Simulation summary

According to HSE06, SnGeC2 (space group Cmmm) has a theoretical band gap of 2.53 eV.

According to EV93, Al6N5P (space group P31m) ((0001) biaxial strain, ε∥ = +2.4%, ε⊥ = 0) has a theoretical band gap of 3.23 eV.

At the HSE06 level, Ir2HfSc2 (space group P-3m1) shows a theoretical band gap of 0.00 eV.

According to HSE06, Pb5SSe2Te2 (space group R3m) has a theoretical band gap of 0.91 eV.

According to HISS, Sn5Ge2Si3 (space group Imm2) (remark: doubtful) has a theoretical band gap of 0.23 eV.

According to EV93, Sc2Ga3AlN6 (space group Cmmm) has a theoretical band gap of 0.86 eV.

At the HSE06 level, MgCaRb2As2 (space group P-4m2) (using the Rb2CaMgSb2 cell parameters) shows a theoretical band gap of 1.13 eV.

At the HSE12s level, zinc blende gallium nitride (space group F-43m) shows a theoretical band gap of 3.22 eV. In experiments on it, the band gap is 3.24 eV (zincblende, 300 K, direct).